1. an O vacancy near the interface of SiO2 on Ge(001), 0.5 Å into the amorphous SiO2 from interface 1, total charge 0, reaction: Si-Ge + H2 → Si-H + H-Ge: RPBE (remark: one path at one site in one model; an end point may not be fully relaxed; may include a change elsewhere in the stack; not checked against measurements) energy of the final state relative to the neutral site alone and H2 in the gas 0.88 eV